With optB88-vdW//rev-vdW-DF2, we obtain for the reaction Mo((CH3)3CN)(N(CH3)2)2* → Mo(N(CH3)2)2* + (CH3)3CN* on Mo(110) (remark: this method puts whole depositions too far uphill) a ΔE of reaction with adsorbates at infinite separation of -1.08 eV.

With rev-vdW-DF2, we obtain for the reaction COOH* → CO* + OH* on Ru(10-15) (remark: not checked against measurements) a ΔE of reaction with adsorbates at infinite separation of -1.21 eV.